Calculated properties

| Formula | Case | Theory | Remark | Result |
|---|---|---|---|---|
| acetylacetone (enol) adsorbed on GaN(0001), with three Cl for every four top Ga atoms | coverage 0.95 × 10¹⁴ cm⁻², molecular state | rev-vdW-DF2//r2SCAN+rVV10 | not checked against measurements; the slab has an unscreened polarization field | adsorption energy E_ads (negative = exothermic) -0.43 eV |
| bare GaAs(110) | N atom (in C6H18N3Ti; bonded to 2 C and Ti, and to Ga of the surface) of the adsorbed product of the step Ti(NMe2)4 → Ti(NMe2)3* + NMe2*, coverage 0.74 per nm² | PBEsol ΔSCF on r2SCAN+rVV10 geometries | not checked against measurements; the product may have lower forms | N 1s binding energy shift relative to N bonded to 2 C and Ti in gas-phase TDMAT 0.85 eV |
| amorphous InGaZnO4 surface with 6.9 OH groups per nm² | band of the O-H stretch of OH bonded to Ga (one mode per cell) at the reacting site after the step O-H* + O-AlMe2* → (O)2AlMe* + CH4 (earlier: AlMe3 monomer binds at O-H and loses Me as CH4), 1.2 nm² per periodic cell | r2SCAN+rVV10 | such values missed their lab check in r2SCAN+rVV10; one small patch, and a learned potential made the glass; noisy force constants; the product may have lower forms | wave number (harmonic) 3811 cm^-1; ν_anh (Morse estimate) 3626 cm^-1; harmonic vibrational frequency upon H-to-D isotopic substitution 2775 cm^-1 |
| β-Si3N4(0001) with 6.0 NH2 and 6.0 NH per nm² | reaction N-H* + N-Si(NH2)3* → (N)2Si(NH2)2* + NH3 (condensation; following N-H* + SiCl4 → N-SiCl3* + HCl and then N-SiCl3* + NH3 → N-SiCl2(NH2)* + HCl and then N-SiCl2(NH2)* + NH3 → N-SiCl(NH2)2* + HCl and then N-SiCl(NH2)2* + NH3 → N-Si(NH2)3* + HCl; the grafted Si is bonded to one NH of the surface), 1.50 nm² cell | rev-vdW-DF2//r2SCAN+rVV10 | not checked against measurements; the by-product is still bonded | ΔE_rxn to the adsorbed products, prior to product desorption 1.64 eV |
| fluorinated wurtzite-phase ZnO(10-10) carrying 11.9 F/nm² | B atom (in BCl2; bonded to 2 Cl, and to O of the surface) of reacted BCl3 (split into BCl2 (on O) and Cl (on Zn)), 0.75 nm⁻² coverage | HSE06 ΔSCF on r2SCAN+rVV10 geometries | not checked against measurements; the surface is metastable, as it has a lower form; other products may be lower | shift in B 1s core ionisation energy relative to boron attached to 3 Cl in BCl3 gas -0.34 eV |
| hexagonal germanium oxide | H interstitial, total magnetic moment 1 μB for q = 0 and 0 μB for q = -1 | DD-r2SCAN + one-dimensional multiphonon theory with HSE06 coupling | one charge is never the lowest (negative U); one vibration describes it poorly; near or past the s-wave limit, so it only shows fast capture; such values missed their lab check badly, and real capture can be far faster | direct nonradiative multiphonon electron capture cross section at T = 300 K, initial charge state 0 7e-13 cm² |
| Bi on Ta's site in amorphous TaN | mean over sites | r2SCAN | not checked against measurements; a learned potential made the glass; some hops differ from the host atom's; only 1 site gave a value; sites were chosen for an easy hop of the host's atom | solute–vacancy binding energy for an adjacent Ta vacancy (positive = attraction) 0.97 eV |
| a shorted capacitor of polar (Pca21) Hf0.5Zr0.5O2 (001) between Si-ended CoSi2(001) electrodes | 8 cation planes thick, ordered alloy, fluorite-type CoSi2 strained to fit the film, abrupt single-domain model, polarization counted from cubic fluorite, with 1/2 O removed for each outermost cation at its top interface, polarized away from the top interface | TASK on r2SCAN+rVV10 geometries | not checked against measurements; the electrode is strained by up to 5.1% | n-type Schottky barrier shift at the top interface with respect to the stoichiometric case 0.26 eV |